Computed values

Task: estimate the PBEsol result for Ba₄Ag₄ZnCoO₄Se₄ (Cmmm, no. 65).
Answer: ΔE_f -1.35 eV/atom

Q: What does optB88-vdW give for ScPd14Zn (P4/mmm)?
A: The D(E) averaged from about 0.4 eV below to about 0.4 eV above E_F is 1.114 states/eV per atom.